Computed values

| crystal | symmetry | functional | average DOS within approximately ±0.4 eV of the Fermi level [states/eV per atom] |
|---|---|---|---|
| tetragonal Ca-Mg-Au compound Ca2MgAu | P4/mmm | DFT (PBEsol) | 0.702 |